Compound, Symmetry, Method, Enthalpy of formation [eV/atom]
Fr6PoO6, R-3, r2SCAN+rVV10, -1.33
NbTe5, Cmcm, r2SCAN+rVV10, -0.26